DFT results

amorphous multicomponent oxide with In, Ga and Zn cations in a mole ratio of 10:1:1, O atom (neighbours Ga at 1.80 Å (which has 3 O), In at 2.11 Å (5 O), In at 2.11 Å (5 O); 3.14 Å from the defect) at an O vacancy (charge +1; the missing O was bonded to 3 In and 1 Ga; nearest metals Ga at 1.9 Å, In at 2.3 Å, In at 2.5 Å, In at 2.8 Å and In at 3.5 Å) by LAK on r2SCAN geometries (remark: not checked against measurements; a learned potential made the glass; this form is never the stable one in HSE06) → one-third of the trace of the ¹⁷O hyperfine tensor -42.9 MHz, smallest-magnitude principal component of the oxygen-17 hyperfine interaction -35.2 MHz, ¹⁷O HFC tensor principal value of intermediate magnitude -35.5 MHz, largest-magnitude principal value of the ¹⁷O hyperfine tensor -58.0 MHz
slab model of the orthorhombic Pbcn Hf0.5Zr0.5O2 (111) surface (free-standing, 5 cation layers), indexed on a 4.9 × 5.7 × 5.2 Å cell, Hf and Zr in alternate planes, with 2 H2O taken up on each face per 48 Å² cell by LDA on r2SCAN+rVV10 geometries (remark: not checked against measurements) → energy above the monoclinic bulk (space group P21/c), with H2O referenced to the free molecule at 0 K 219.5 meV per cation, parent-crystal ΔE vs. bulk monoclinic (P21/c) 194.4 meV per cation